Crystal  Space group  Method  Mean density of states in a window of roughly ±0.2 eV centred on E_F [states/eV per atom]
BaRh3Cd2  P6/mmm  HSE12+SOC  0.446